First-principles data

When Al replacing Zn in CsCl-type LaZn [Pm-3m, #221] (1 of 16 replaced) is calculated with r2SCAN, the density of electronic states g(E) within roughly 0.4 eV on either side of the Fermi level is 0.917 states/eV per atom. When Al replacing Ge (next to 2 Ge, 2 Pd and 4 Pt) in Ge2 Pd1 Pt3 Si2 [Pm, #6] (x_Al = 25%) is calculated with PBE, the density of electronic states g(E) within roughly 0.4 eV on either side of the Fermi level is 0.249 states/eV per atom. We ran PBE+D3 on In substituting for Sn in SnPbGe2 [Pmm2] (25% In) and found that its density of electronic states g(E) within roughly 0.4 eV on either side of the Fermi level is 0.236 states/eV per atom. We ran PBEsol on Co2 Fe2 Ni1 Pt3 [I4mm, #107] and found that its density of electronic states g(E) within roughly 0.4 eV on either side of the Fermi level is 1.108 states/eV per atom, its spin polarisation of the electronic states near the Fermi level is -41.36 %, its highest spin magnetic moment among all atomic sites is 2.712 μB and its excess enthalpy over a mechanical mixture of P4mm FeCoNi2 and P4mm FeCoPt2 is -3.616 meV per atom. We ran LAK on Ir1 O4 Ru1 [P-42_1m, #113] and found that its density of electronic states g(E) within roughly 0.4 eV on either side of the Fermi level is 0.449 states/eV per atom. When HfTaSe4 [P-3m1] is calculated with r²SCAN+rVV10, the density of electronic states g(E) within roughly 0.4 eV on either side of the Fermi level is 0.320 states/eV per atom. When S substituting for I in La2Al2I [P63/mmc] (12.5% S) is calculated with rSCAN, the density of electronic states g(E) within roughly 0.4 eV on either side of the Fermi level is 0.418 states/eV per atom. When a neutral Pt vacancy (site 2 of 3) in Pt3 Se5 Te1 [P3m1, #156] (simulation box of 36 atoms) is calculated with PBE+D3(BJ), the density of electronic states g(E) within roughly 0.4 eV on either side of the Fermi level is 0.332 states/eV per atom. When a neutral Zr-on-Nb antisite defect in C4 Mo1 Nb1 Zr2 [C2/m, #12] (simulation box of 32 atoms) is calculated with PBE, the density of electronic states g(E) within roughly 0.4 eV on either side of the Fermi level is 0.360 states/eV per atom. We ran PBE on Pt replacing Ir in Al4 Cu1 Ir1 [R-3m, #166] (1 of 4 replaced) and found that its density of electronic states g(E) within roughly 0.4 eV on either side of the Fermi level is 0.372 states/eV per atom. We ran PBE on C2 Si1 Ta1 [P3m1, #156] and found that its density of electronic states g(E) within roughly 0.4 eV on either side of the Fermi level is 0.356 states/eV per atom. When B1 C2 Sc2 [Fmmm, #69] is calculated with PBEsol, the density of electronic states g(E) within roughly 0.4 eV on either side of the Fermi level is 0.357 states/eV per atom. When C replacing N (next to 4 Nb and 2 Ta) in ordered Ta0.5Nb0.5N [Pmm2, #25] (1 of 16 replaced) is calculated with PBEsol (remark: doubtful: the average over energy may be far from the value at the Fermi level itself, and can even change the other way), the density of electronic states g(E) within roughly 0.4 eV on either side of the Fermi level is 0.173 states/eV per atom. We ran PBE on a neutral Hf vacancy in HfPd2 [I4/mmm] (under +2.4% of biaxial strain in the (001) plane, 27-atom cell) and found that its density of electronic states g(E) within roughly 0.4 eV on either side of the Fermi level is 0.619 states/eV per atom. We ran PBEsol on an atomically thin sheet of VOCl (vanadium(III) oxychloride) and found that its density of electronic states g(E) within roughly 0.4 eV on either side of the Fermi level is 0.737 states/eV per atom, its spin polarisation of the electronic states near the Fermi level is 97.68 % and its highest spin magnetic moment among all atomic sites is 1.466 μB. We ran PBEsol on a neutral Al vacancy in Ag1 Al2 Ti1 [P4/mmm, #123] (simulation box of 32 atoms) and found that its density of electronic states g(E) within roughly 0.4 eV on either side of the Fermi level is 0.525 states/eV per atom.